- CdBi2S4 (space group R-3m): r2SCAN+D3(BJ) hole effective mass (harmonic mean over directions) 1.436 m_e